DFT results

According to hybrid DFT (HSE06), orthorhombic ZnCa₃O₄ (Cmmm) (-2.4% uniaxial strain along [001]) has a calculated minimum direct band gap of 4.688 eV. At the CAM-B3LYP level, Hg2Zn4S5Se (R3m) shows a calculated minimum direct band gap of 4.091 eV, a Voigt–Reuss–Hill shear modulus of 29.25 GPa, a Young's modulus (Voigt–Reuss–Hill average) of 76.83 GPa, a C11 of 105.6 GPa, a C12 of 49.67 GPa and a C13 of 43.66 GPa.